First-principles data

A two-dimensional structure of Bi2Sb2SeSTe4 was studied in PET-MAD-S 1.6 (machine-learned potential), where its mixing enthalpy ΔH_mix with respect to BiSbSeTe2 and BiSbSTe2 in the same 2D structure equals 1.561 meV/atom.